Calculated properties

- CuPt-ordered Ga2AsP: HSE complexity factor of the electrons in HSE06 1.5, electron mass in HSE06, in the lightest direction 0.20 mₑ, electron mass in HSE06, in the heaviest direction 0.36 mₑ, least vertical distance from the electrons' band to the next, near its edge, in HSE06 0.05 eV, assured complexity factor of the electrons in HSE06 1, assured density-of-states mass of the electrons in HSE06 0.17 mₑ
- In0.375Al0.1875Ga0.4375As/In0.75Al0.25As0.25P0.75 interface grown on InP(001): HSE06 + spin-orbit coupling electron barrier from the first layer into the second 0.257 eV, hole barrier from the first layer into the second 0.370 eV, calculated first layer's gap 0.926 eV, calculated second layer's gap 1.55 eV
- Cd4Te2SeS (I-42m): derived from HSE06 and from an estimate of the branch point (r2SCAN) shifted height of the branch point above the valence-band top 1.225 eV
- Na(110) [Im-3m] on a Nb(110) [Im-3m] substrate, fit 2: r2SCAN+rVV10 work of separation 1.31 J/m², shortest distance across 3.13 Å, contact potential -1.80 eV